DFT results

compound & symmetry & system & theory & remark & result & observed \\
\hline
Al3PAsSb & C222_1 & - & PBEsol & doubtful & ⟨ε∞⟩ 10.22; κl,avg (300 K) 24.95 W m-1 K-1; average κL at 300 K (isotopically pure) 25.24 W m-1 K-1; zero-frequency electronic refractive index (directional average) 3.198 & - \\
Na2PbCdCl6 & R3 & - & SOGGA & - & ⟨ε∞⟩ 3.491; zero-frequency electronic refractive index (directional average) 1.869; birefringence Δn (ne − no) 0.007 & - \\
HfZrGe2O8 & I-4m2 & +3% biaxial strain parallel to (100) & r2SCAN+D3(BJ) & - & ⟨ε∞⟩ 4.152; zero-frequency electronic refractive index (directional average) 2.038 & - \\
Cd2Zn3Se5 & R3m & - & PBEsol & doubtful & ⟨ε∞⟩ 7.729; zero-frequency electronic refractive index (directional average) 2.780 & - \\
M'-YTaO4 & P2/c & -1.5% biaxial strain in the (010) plane, other dimensions held & EV93 & - & ⟨ε∞⟩ 4.477; zero-frequency electronic refractive index (directional average) 2.116 & - \\
CsLiO & P4/nmm & - & AK13 & - & ⟨ε∞⟩ 3.377; zero-frequency electronic refractive index (directional average) 1.838 & - \\
In2SnI4 & C2/m & at a pressure of 0.5 GPa & PBEsol & doubtful & ⟨ε∞⟩ 10.22; zero-frequency electronic refractive index (directional average) 3.196 & - \\
Cs3PS3 & R3m & +1.5% uniaxial strain along [1-100] & r2SCAN+D3(BJ) & - & ⟨ε∞⟩ 3.659; zero-frequency electronic refractive index (directional average) 1.913 & - \\
TlInMo2O8 & P-3m1 & - & r2SCAN & - & ⟨ε∞⟩ 3.242; zero-frequency electronic refractive index (directional average) 1.800; birefringence Δn (ne − no) -0.073 & - \\
Sr3Ti2ZrO9 & P-3m1 & +2.4% biaxial strain parallel to (0001) & r2SCAN+D3(BJ)-ATM & - & ⟨ε∞⟩ 5.108; zero-frequency electronic refractive index (directional average) 2.260; birefringence Δn (ne − no) -0.036 & - \\
Cs2Ca2Br5Cl & Amm2 & - & PBEsol & - & ⟨ε∞⟩ 3.118; zero-frequency electronic refractive index (directional average) 1.766 & - \\
KBe2BO3F2 & R32 & -2.25% biaxial strain parallel to (10-10) & LDA & - & ⟨ε∞⟩ 2.278; zero-frequency electronic refractive index (directional average) 1.509 & unstrained KBe2BO3F2 (R32): refractive index = 1.41 (at 400 nm, along c) \\